First-principles data

Ga2SeS, nanosheet by WC (remark: doubtful: it includes the strain energy of another functional's geometry) -> energy of mixing from GaSe and GaS as such sheets 4.689 meV/atom
Ga4Se3S, sheet by SevenNet-l3i5+D3(BJ) (machine-learned potential) -> energy of mixing from GaSe and GaS as such sheets 2.565 meV/atom
Ga4SeS3, nanosheet by WC (remark: doubtful: it includes the strain energy of another functional's geometry) -> energy of mixing from GaSe and GaS as such sheets 5.446 meV/atom